1. vacancy-ordered double perovskite Rb2TiBr6: DFT (LDA) calculated band gap Eg 1.3 eV
2. Mo3S4 (R-3, No. 148), F incorporated on the S sublattice (F_S) (4-fold site), 1 of 16 replaced: SCAN+rVV10 (remark: doubtful: it includes the strain energy of another functional's geometry) substitution energy E_sub -1.2 eV
3. PdPt3Cu2Al2 (Fmm2, No. 42): DFT-r2SCAN transverse acoustic velocity vT in polycrystalline form 2.428 km s⁻¹, elastic Debye temperature θD 338.7 K
4. La2Au3Zn6 (P31m, No. 157), neutral Zn vacancy (V_Zn) (8-fold site), simulation box of 33 atoms: DFT-r2SCAN electronic density of states near the Fermi level (within about 0.4 eV) 0.571 states/eV per atom
5. Pt3Pd4Au (C2/m), neutral Pd vacancy (next to 3 Au, 4 Pd and 5 Pt), 32-atom cell, from the pure elements: DFT-PBEsol ΔEf 1.2 eV
6. FeAl6 (Cmcm, No. 63), Ga incorporated on the Al sublattice (Ga_Al) (site 2 of 3), 1 of 24 replaced: PET-OMat-S (machine-learned potential) substitution energy E_sub 0.2 eV
7. SrPdRhGe2 (P4/nmm), neutral Rh vacancy, 30-atom cell: DFT-PBEsol electronic density of states near the Fermi level (within about 0.4 eV) 0.491 states/eV per atom
8. Ta3In2Se6(10-11) (R32, No. 155), 10.1-Å-thick slab: DFT-PBEsol mean nearest-neighbour distance 2.615 Å, height difference between the highest and lowest nuclei in the film 9.509 Å, shortest interatomic distance 2.453 Å
9. Y3Al2 (P4/mbm), neutral H interstitial, 30-atom cell: r2SCAN+SOC electronic density of states near the Fermi level (within about 0.4 eV) 0.985 states/eV per atom
10. CsTiSeS2(110) (P-1, No. 2), 10.3-Å-thick slab: DFT-HSE06 calculated band gap Eg 1.1 eV
11. NbV3S8 (Imm2, No. 44): r2SCAN+D3(BJ) density 3.890 g/cm^3, mean nearest-neighbour distance 2.376 Å, cell parameter a 3.223 Å, unit cell dimension b 23.86 Å, cell length c 5.574 Å, average distance from Nb to its 6 nearest neighbors 2.440 Å
12. In2Ga2SSe3 (P1): HSE06+D3(BJ) calculated maximum gap around the Fermi energy 1.445 eV, calculated occupied-unoccupied gap 1.445 eV
13. NbAu (P4/mmm): PET-OMat-S (machine-learned potential) arithmetic mean of the Voigt and Reuss shear moduli 69.77 GPa, Young's modulus (Voigt–Reuss–Hill average) 184.7 GPa, c11 243.5 GPa, c12 132.3 GPa, c13 139.2 GPa, c33 263.6 GPa
14. YPdAl (Pnma, No. 62), neutral N at an interstitial site (N_i), simulation box of 24 atoms: TM electronic density of states near the Fermi level (within about 0.4 eV) 0.487 states/eV per atom
15. Ti3Cu4Si2 (P-62m, No. 189), neutral Ti-on-Cu antisite (Ti_Cu) (9-fold site), simulation box of 27 atoms: DFT-HSE06 electronic density of states near the Fermi level (within about 0.4 eV) 0.432 states/eV per atom
16. CoCuInBi(010) (Pmc2_1, No. 26), 5.5-Å-thick slab: DFT-HSE06 (remark: doubtful) workfunction 4.2 eV
17. Cd4ZnTe5 (Cm), neutral Cd vacancy (site 4 of 4), 30-atom cell, from the pure elements: PET-OMAD-S (machine-learned potential) ΔEf 2.2 eV
18. MnGaGe (P4/nmm, No. 129), Fe incorporated on the Mn sublattice (Fe_Mn), 1 of 8 replaced: DFT-PBEsol substitution energy E_sub -0.1 eV
19. La5NS4 (I4/mmm, No. 139): HISS electronic density of states near the Fermi level (within about 0.2 eV) 0.347 states/eV per atom
20. NbPt (P4/mmm, No. 123): r2SCAN+rVV10 electronic density of states near the Fermi level (within about 0.4 eV) 0.580 states/eV per atom
21. RhSi2 (Cmce, No. 64), neutral Si vacancy (V_Si) (4-fold site), 48-atom simulation cell, Si-rich chemical potentials: MACE-MPA-0 (machine-learned potential) ΔEf 1.5 eV
22. SrPtCuAs2 (P4/nmm, No. 129): DFT-HSE06 electronic density of states near the Fermi level (within about 0.4 eV) 0.228 states/eV per atom
23. Zr2Ge (P4/nmm): DFT (LDA) (remark: doubtful: it includes the strain energy of another functional's geometry) enthalpy of formation -0.7 eV atom⁻¹
24. WNi8(001) (I4/mmm, No. 139), 5.3-Å-thick slab: PET-OMat-S (machine-learned potential) specific surface energy 2.6 J/m^2